Calculated properties

HeFe2F6 (Fm-3m) by r2SCAN+U -> largest site-resolved magnetic moment 4.08 Bohr magnetons, J_s 0.00 T, energy of the lowest non-ferromagnetic order relative to the ferromagnetic state -174 meV per magnetic atom